PBE run on GaAlP2 [R3m] finished: c33 = 162.9 GPa, c44 = 43.25 GPa, ν (Hill average) = 0.245, hardness (Vickers, empirical estimate) = 7.387 GPa, longitudinal wave speed cL in a polycrystal = 6.781 km/s, aggregate shear-wave velocity VS = 3.939 km/s